A neutral interstitial H atom in cubic Laves phase Ir₂Y (periodic cell with 24 atoms) was studied in r2SCAN (remark: doubtful: the average over energy may be far from the value at the Fermi level itself, and can even change the other way), where its density of states N(E) averaged over approximately EF ± 0.4 eV equals 0.651 states/eV per atom.

Within PBE, SnPb₄Se₅ (112̄0) [No. 166] (film thickness 8.7 Å) is found to have an average nearest-neighbor distance ⟨dNN⟩ of 2.861 angstrom, a film thickness (nucleus to nucleus) of 6.526 angstrom and a min. internuclear distance of 2.783 angstrom.

TiNbO₄ (100) [No. 119] (film thickness 3.9 Å) was studied in revPBE (remark: doubtful: it includes the strain energy of another functional's geometry), where its surface energy per unit area equals 0.43 J/m^2.

A neutral Rb vacancy (site 1 of 2) in Rb4AgFeF8 [C2/m] (28-atom cell) was studied in PBEsol (remark: not the ground state), where its average outward movement of the atoms coordinating the defect site equals 0.156 angstrom and its maximum displacement of a host atom from its unrelaxed position equals 0.356 angstrom.

In the lab, bulk HfSe2 (P-3m1) shows a band gap of 1.1 eV. Within PBE+D3(BJ), a 2D form of CdI2-type hafnium diselenide (1-layer) is found to have a calculated band gap of 0.51 eV.

The (11-20) surface of Al2O3 [R3m] (4.5 Å film) was studied in PBEsol, where its average nearest-neighbor distance ⟨dNN⟩ equals 1.774 angstrom, its film thickness (nucleus to nucleus) equals 4.179 angstrom and its min. internuclear distance equals 1.721 angstrom.

Within PBE, NiPtGe₂ [No. 26] is found to have a density of states N(E) averaged over approximately EF ± 0.2 eV of 0.302 states/eV per atom.

Within r²SCAN+D4, Al₂GaInO₆ [No. 146] is found to have an electron effective mass m* of 0.32 m₀.

Within HSEsol, a Sb dopant on a S site (next to 2 Sn and 1 Zr) in Sn₃ZrS₈ [No. 166] (x_Sb = 3.12%) (remark: doubtful: the k-mesh, or the interpolation on it, may be too coarse) is found to have a calculated widest gap in the density of states around EF of 0.399 eV, a calculated HOMO-LUMO gap of 0.249 eV, a net μ_spin per cell of 1 μB and a largest on-site spin moment of 0.382 μB.

Within r2SCAN, a neutral As vacancy in InGa2P2As [Cm] (36-atom cell) (remark: doubtful: the moment doesn't fit the electron count, so bands are partly filled on this k-mesh) is found to have a net μ_spin per cell of 0.664 μB and a largest on-site spin moment of 0.089 μB.

Within r2SCAN, a Si dopant on an Al site in AlSc₃N₄ [No. 166] (1 out of 4) is found to have a lattice parameter a of 3.098 angstrom, a c-axis length of 30.45 angstrom, an average nearest-neighbor distance at the 6-coordinate dopant site of 2.037 angstrom and a ΔV_atom/V_atom of -1.036 %.

The neutral Se vacancy in a sheet of GaSe (gallium selenide) (periodic cell with 36 atoms) was studied in PBEsol, where its VBM depth below vacuum equals 5.49 eV.

Within rigid-ion Morse (force field), BaSrTi₂O₆ (BST50) [No. 225] is found to have an average volume per atom of 12.5 Å³ per atom.

Within PET-OMAD-S (machine-learned potential), Sb₄Sn₇Ge [No. 3] is found to have an average volume per atom of 26.6 Å³ per atom.

PdTiSi₂ (010) [No. 26] (film thickness 9.5 Å) was studied in PBEsol, where its average nearest-neighbor distance ⟨dNN⟩ equals 2.415 angstrom, its film thickness (nucleus to nucleus) equals 8.813 angstrom and its min. internuclear distance equals 2.346 angstrom.

Within PBE, CrTiS₂ (101̄0) [No. 164] (film thickness 8.8 Å) is found to have a density of states N(E) averaged over approximately EF ± 0.2 eV of 0.596 states/eV per atom, a spin polarization near the Fermi level of -26.74 % and a largest on-site spin moment of 3.105 μB.

Within PBEsol, SnGeO₄ [No. 65] is found to have a lattice parameter a of 6.451 angstrom, a b lattice parameter of 6.562 angstrom, a c-axis length of 3.060 angstrom, a density ρ of 6.547 g/cm³, an average nearest-neighbor distance ⟨dNN⟩ of 1.929 angstrom and an average distance between Ge and its 6 nearest neighbours of 1.924 angstrom.

rutile-type tungsten dioxide (100) (film thickness 5.0 Å) was studied in PBEsol, where its density of states N(E) averaged over approximately EF ± 0.2 eV equals 0.551 states/eV per atom.

Within PBEsol, AuCl (gold(I) chloride) [No. 141] is found to have a mean high-frequency relative permittivity of 5.649 and an orientationally averaged refractive index in the long-wavelength limit of 2.377.

Within MACE-MPA-0 (machine-learned potential), a neutral Hg vacancy in HgZnO2 [R3m] (28-atom cell, from the pure elements) is found to have a defect formation enthalpy ΔHf of 1.86 eV.

Li3Al2 [R-3m] was studied in SCAN, where its density of states N(E) averaged over approximately EF ± 0.4 eV equals 0.179 states/eV per atom.

The neutral Ni vacancy in AlNiCo [No. 156] (27-atom cell, chemical potentials of the pure elements) was studied in PET-OMat-S (machine-learned potential), where its defect formation enthalpy ΔHf equals 1.74 eV.

Ta2BP [R-3m] was studied in PBEsol, where its bulk modulus B equals 222 GPa.

Measurements on Al0.5In0.5N (alloy, wurtzite, P63mc) find an optical gap of 2.56 eV (film, sputtered on sapphire, degenerate n-type 10^20-10^21 cm-3, Burstein-Moss shifted). InAlN2 [R3m] was studied in HSE06@PBE, where its calculated band gap equals 1.77 eV.

Within r2SCAN, neutral antisite S on the Sn sublattice in SnTiS₃Se [No. 156] (24-atom cell, chemical potentials of the pure elements) (remark: doubtful: it includes the strain energy of another functional's geometry) is found to have a defect formation enthalpy ΔHf of 3.09 eV.

Within LDA, Ni₂CoSi₆ (100) [No. 71] (film thickness 3.8 Å) (remark: doubtful: it includes the strain energy of another functional's geometry) is found to have a surface energy per unit area of 1.82 J/m^2.

Within PET-OMat-S+D3(BJ) (machine-learned potential), BiSbTe₃ [No. 12] is found to have an average volume per atom of 33.0 Å³ per atom.

A 2D form of Ga₃Te₂S was studied in revPBE+D3(BJ) (remark: doubtful: it includes the strain energy of another functional's geometry), where its mixing energy relative to isostructural GaS and GaTe sheets equals 11.34 meV per atom.

Within PBEsol, CaN₂ (calcium diazenide) [No. 139] is found to have a density of states N(E) averaged over approximately EF ± 0.4 eV of 0.445 states/eV per atom.

Within RPBE, MnNb₂HfP₂ [No. 31] is found to have a total magnetic moment per atom of 0.32 Bohr magnetons per atom.

As measured, Ta (Im-3m) has a shear modulus of 69.2 GPa (bcc), a Young's modulus of 186 GPa (body-centered cubic, 298 K), a C11 of 266.8 GPa (bcc, single crystal, 300 K, adiabatic), a C12 of 157 GPa (bcc, single crystal, 300 K, adiabatic), a C44 of 82 GPa (bcc) and a Poisson's ratio of 0.342 (bcc, 298 K). body-centered cubic tantalum was studied in PET-OMAD-S (machine-learned potential), where its GH equals 25.75 GPa, its VRH-averaged elastic modulus E equals 73.69 GPa, its elastic constant C11 equals 205.3 GPa, its elastic constant C12 equals 163.4 GPa, its elastic constant C44 equals 29.54 GPa and its νH equals 0.431.

Within LDA+U, ZrMnO₃ [No. 161] (remark: not the ground state) is found to have a total magnetic moment per atom of 1.00 Bohr magnetons per atom.